DFT results

[DFT-HSE06] Be2Sn2P3Sb (space group C2): mean distance from the Sb site to its 2 nearest neighbours = 2.426 Å
[MACE-MPA-0+D3(BJ) (machine-learned potential)] wolframite-type GaTaO4 (space group P2/c), biaxially strained by -2.4% in the (001) plane: lowest optical phonon at the zone centre (negative if imaginary) = 112.6 cm⁻¹
[DFT-HSE06] PtAg (space group P-3m1), same cell size and shape as AuAg: calculated band gap = 0.0 eV
[DFT-PBEsol] RhPt2Zn (space group P4/mmm): lowest optical phonon at the zone centre (negative if imaginary) = 110.9 cm⁻¹, resistivity from phonons at 300 K (in the basal plane) = 9.289 μΩ cm, resistivity from phonons at 300 K (along c) = 11.06 μΩ cm, electron-phonon coupling constant λ = 0.335, electrons' mean free path at 300 K = 8.176 nm
[DFT-r2SCAN] ZnCu4S4Te (space group I-4): density of states within about 0.2 eV of the Fermi level = 0.663 states/eV per atom
[DFT-r2SCAN] chalcopyrite CuGaSe2, pressure: 0.5 GPa: change in volume = -0.686 %
[PET-OMAD-S (machine-learned potential)] Mg2Y3Sc (space group P4/mmm), -3% [100] uniaxial strain (remark: without LO-TO splitting): highest zone-center phonon = 222 cm-1
[PET-OMat-S (machine-learned potential)] TaRhCoCu (space group F-43m): formation energy = -0.2 eV/atom